[transition-state theory on rev-vdW-DF2//r²SCAN+rVV10 (no better than guessing on published processes)] pristine TiN(100) against an amorphous SiO2 surface carrying 4.1 OH groups per nm², initial uptake of HfCl4 after the inhibitor aniline (100 Pa; a full layer wherever it stays), precursor supplied at 10 Pa (remark: this method missed its lab check on sticking probabilities; first steps on ideal surfaces, not a film's selectivity; one patch of a glass that a learned potential made; the slab has a lower form; this approach missed its lab check on selectivity; uptake on TiN(100) is rough): log10 of the uptake rate on TiN(100) over that on SiO2 at 150 °C = -21.6, log10 of the uptake rate on TiN(100) over that on SiO2 at 250 °C = -18.0, log10 of the uptake rate on TiN(100) over that on SiO2 at 350 °C = -15.3